DFT results

We ran HSE06 on the CuGa₂AsTe₂(116) surface [I4̄m2, No. 119] (CuGa₂AsTe₂ termination above CuGa₂AsTe₂, from the bulk band edges) and found that its ionization energy is 5.04 eV.

When the Y₂ZrS₅(001) surface [Pnma, No. 62] (S termination above 3 S, from the bulk band edges) is calculated with HSE06, the ionization energy is 6.64 eV.

We ran r²SCAN+U on the V₂SiO₅(001) surface [Fddd, No. 70] (a half-occupied layer of V termination above 2 O, from the bulk band edges) and found that its ionization energy is 5.44 eV.

When the K₁₇Fe₅O₁₆(010) surface [Cm, No. 8] (K termination above K and O, from the bulk band edges) is calculated with r²SCAN+U, the ionization energy is 1.88 eV.

We ran HSE06 on the SrCaZnSbAs(010) surface [Cmc2₁, No. 36] (Sr termination above As, from the bulk band edges) and found that its ionization energy is 1.95 eV.

When the 8H-ZnS(101̄0) surface (a half-occupied layer of Zn₂S₂ termination above Zn₃S₃, from the bulk band edges) is calculated with r2SCAN, the ionization energy is 6.57 eV. Experiment gives ZnS (phase not stated) an ionisation energy of 7.5 eV (photothreshold).

When the Bi₂Al₄O₉(021) surface [Pbam, No. 55] (O termination above AlO, from the bulk band edges) is calculated with r2SCAN, the ionization energy is 6.47 eV.

We ran HSE06 on the Ag₂Cu(NO₃)₄(100) surface [P1̄, No. 2] (a half-occupied layer of O termination above NO (out of NO₃) and O, from the bulk band edges) and found that its ionization energy is 8.36 eV.